r²SCAN run on Ag2CrTi2S6 [C2/m] finished: nearest neighbours (Cr–S) = 2.40 Å, nearest neighbours (Ti–S) = 2.40 Å, nearest neighbours (Ag–S) = 2.45 Å
r²SCAN run on Ti2Se3 [C2/c, monoclinic] finished: electrons per atom (filled shells, Ti 3d) = 2.8, band centre from the Fermi level (filled shells, Ti 3d) = -2.74 eV, electrons per atom (filled shells, Se 4p) = 4.6, band centre from the Fermi level (filled shells, Se 4p) = -3.83 eV
r²SCAN+rVV10 run on SrCaN [C2/m, monoclinic] finished: colour CIELAB (L*) = 52, colour CIELAB (a*) = 3, colour CIELAB (b*) = -5, colour CIELAB (C*) = 6
r²SCAN run on La4Pd2Au5 [P2/m, monoclinic] finished: theoretical band gap with spin-orbit coupling = 0.00 eV
r²SCAN run on In12GeBi3 [P4/mmm, tetragonal] finished: states at the Fermi level = 0.49 per eV per atom
r²SCAN run on ScMg3Pt3 [Cmmm, orthorhombic] finished: energy of formation = -0.9 eV/atom
r²SCAN run on Mg5(BO3)3F [Pnma] finished: shear modulus = 84.3 GPa, Young's modulus = 209 GPa, Poisson ratio = 0.24, density = 3.12 g/cm³, hydrostatic bulk modulus = 132 GPa, universal anisotropy index = 0.13; vs experimental value: density = 3.1 g/cm³ (calculated from X-ray cell, X-ray diffraction)
r²SCAN+rVV10 run on Sn2Te5 [C2/m] finished: band centre from the valence band top (filled shells, Te 5p) = -3.00 eV
r²SCAN run on Sr2Ag4Zn3Ga [P-4m2] finished: bulk modulus = 59 GPa
r²SCAN+U+rVV10 run on NaCdVCl6 [P-31c, trigonal] finished: net moment = 0.0 μB/atom
r²SCAN+U run on GaV2O6 [P42nm, tetragonal] finished: electron mass (in the ab plane) = 5.2 m_e, electron mass (along c) = 7.8 m_e
r²SCAN+rVV10 run on NaAcTe2 [R-3m] finished: nearest neighbours (Na–Te) = 3.30 Å, nearest neighbours (Ac–Te) = 3.33 Å